Computed values

compound	symmetry	case	functional	remark	shortest O-Ta interatomic distance [angstrom]	shortest O-N interatomic distance [angstrom]
Ta5N6	P63/mcm	interstitial O, another low site, O next to 4 Ta and 6 N, 1.79 Å from the nearest ideal Ta site	DFT-r2SCAN	the real crystal is probably full of vacancies, unlike this ideal one	1.94	2.20